First-principles data

a dielectric-dependent hybrid with spin–orbit coupling run on BaSnO3/SrHfO3 heterojunction, coherently strained to (001)-oriented NdScO3 finished: valence band step from the second layer to the first layer = -0.174 eV, calculated bandgap of the first layer = 3.632 eV, calculated bandgap of the second layer = 6.321 eV
DFT-r2SCAN run on BeTe (001) contacted by Ti2Cu3 finished: interfacial energy = 0.50 J/m^2
r2SCAN+rVV10 run on cubic CaS (100) with a tetragonal ZrSiS (001) overlayer (remark: this method failed a lab check: work of separation) finished: W_sep = 0.34 J/m^2
DFT-r2SCAN run on crystalline W3Lu on Al2O3 (remark: a learned potential made the glass) finished: Φm,vac (separated metal slab) = 3.809 eV, unrelaxed work of adhesion = 3.506 J/m^2
DFT-r2SCAN run on Si(001)/Ti5Si3(10-11) heterointerface with S atoms occupying Si sites, 1.69×10¹⁴ per cm² (remark: another sort of site lies lower; the contact is strongly strained; a lone dopant may differ; an idealized interface; this method failed its lab check) finished: E(Si site, interior of Si) − E(main interface site) = 2.33 eV, E(Si site, 7th Si atomic layer) − E(main interface site) = 2.29 eV, energy for Si-site substitution in the third atomic layer of Si with respect to the main interfacial site = 1.18 eV, energy of the substitutional solute in the first atomic layer on the Si side, relative to the primary interface site = 0.84 eV, relative energy of the impurity substituting for Si at the interface, referenced to the main interface site = 0.00 eV, impurity energy on the Si sublattice in the fourth atomic plane of Ti5Si3, referenced to the principal interfacial site = 0.28 eV
r2SCAN+rVV10 with HSE06 band edges run on monolayer SnSe2 on W(110) (remark: the sheet didn't stay whole; this method failed a lab check: a barrier's change between two contacts, against spectra) finished: Ec − EF at the interface = 0.413 eV, EF − Ev at the interface = 1.022 eV
r2SCAN+rVV10 run on P63/mmc Ti2AlN(0001) on P4/nmm SnO(001) finished: minimum distance across the interface d_min = 2.72 angstrom, potential step due to the interface dipole = 0.88 eV
DFT-r2SCAN run on BaOs on HfO2 (remark: a learned potential made the glass) finished: Φm,vac (separated metal slab) = 2.232 eV, unrelaxed work of adhesion = 2.006 J/m^2
r2SCAN+rVV10 with HSE06 band edges run on film of cubic LaP (100) on orthorhombic Zn2SnO4 (001) [spinel (100)] finished: valence band step from the substrate to the film = 2.72 eV, conduction band step from the substrate to the film = -0.02 eV
r2SCAN+rVV10 with HSE06 band edges run on trigonal La2O3 (0001) contacted by trigonal Ta2C (0001) (remark: this method failed a lab check: a barrier's change between two metals on one substrate) finished: Ec − EF at the interface = 0.73 eV, EF − Ev at the interface = 4.54 eV
r2SCAN with HSE06 band edges run on CdSe (0001) contacted by LaOs2 (remark: this method failed its lab check) finished: Ec − EF at the interface = -0.77 eV, EF − Ev at the interface = 2.19 eV
r2SCAN+rVV10 run on orthorhombic YF3 (111) with an orthorhombic Pd2B (010) overlayer finished: minimum distance across the interface d_min = 2.28 angstrom, potential step due to the interface dipole = 0.31 eV